First-principles data

When a (112̄0) slab of GaAlBAs₃ (space group No. 156) (7.7 Å film) is calculated with revPBE, the CBM depth below vacuum is 4.17 eV.